We ran r²SCAN on Pd3CuAl2 (P4/mmm) and found that its ρλ product along the least favorable axis is 9.80 ×10⁻¹⁶ Ω m².
When Y2Mg2Cu15 (R-3m) is calculated with r²SCAN, the ε_1 at 633 nm is -10 and the absorptive part ε_2 of the complex permittivity for 633 nm light is 9.9.
We ran r2SCAN+rVV10 on cesium auride oxide (P63/mmc) and found that its mean Bader effective charge Q_B of Cs is 0.74 e, its mean Bader effective charge Q_B of Au is -0.81 e and its mean Bader effective charge Q_B of O is -1.40 e.
When Na2InCrSe4 (P2/m) is calculated with HSE, the calculated minimum direct energy gap is 1.94 eV.
When Nb6Rh5Ir (Immm) is calculated with r²SCAN, the C_abs/V of a small sphere in water (400–700 nm) is 9.4 μm²/μm³ and the C_abs/V of a small sphere in water (700–1350 nm) is 5.2 μm²/μm³.
We ran r²SCAN on BaMg2AuGe (I4mm) and found that its Ba 5p PDOS per atom integrated over occupied states is 6.0, its centre of gravity of the occupied Ba 5p states with respect to the Fermi energy is -13.64 eV, its Au 5d PDOS per atom integrated over occupied states is 9.8, its centre of gravity of the occupied Au 5d states with respect to the Fermi energy is -4.76 eV, its Ge 4s PDOS per atom integrated over occupied states is 1.8 and its centre of gravity of the occupied Ge 4s states with respect to the Fermi energy is -8.08 eV.
We ran r²SCAN on Pd3Tl2Se2 (R-3m) and found that its mean Bader effective charge Q_B of Pd is -0.05 e, its mean Bader effective charge Q_B of Tl is 0.48 e and its mean Bader effective charge Q_B of Se is -0.41 e.
We ran r2SCAN+rVV10 on LaY6Se8 (Fm-3m) and found that its ε_1 at 633 nm is -0.48 and its absorptive part ε_2 of the complex permittivity for 633 nm light is 1.6.